Simulation summary

Crystal & Case & Method & Remark & C_Q(¹⁷O) [MHz] \\
\hline
low-density amorphous InGaZnO$_4$ (5.53 g/cm³) & O atom (bonded to 1 In and 3 Zn; to 2 In and 2 Zn without the defect; 3.54 Å from the defect) at an O vacancy (charge +2; the missing O was bonded to 1 In and 3 Zn; nearest metals Zn at 2.1 Å, In at 2.2 Å, Zn at 2.7 Å, Zn at 2.8 Å and Ga at 3.3 Å) & LAK on r2SCAN geometries & such values missed their lab check; a learned potential made the glass; the sign means little, as η is near 1 & 1.36 \\
non-crystalline In–Ga–Zn oxide with [In]:[Ga]:[Zn] = 1:2:1 & O atom (bonded to 2 In, 1 Ga and 1 Zn; 3.15 Å from the defect) at an O vacancy holding one H (charge -1; as H on metal; the missing O was bonded to 1 In, 1 Ga and 1 Zn; nearest metals Ga at 1.7 Å, In at 2.1 Å, Zn at 2.5 Å, Ga at 2.9 Å and Ga at 3.1 Å) & HSE06 on r2SCAN geometries & such values missed their lab check; a learned potential made the glass; it may ionize in a larger cell; metals trap two of the electrons, and in HSE06 such forms are almost never as stable as charge +1 & -2.29 \\